Q: What does HISS give for CdCo4Ge4In (C2/m) (remark: doubtful: the cell and its end members may not have kept one structure)?
A: The energy of mixing ΔE_mix (reference states: Co2CdGe2 and Co2InGe2, both in space group P-3m1) is 2.353 meV atom⁻¹.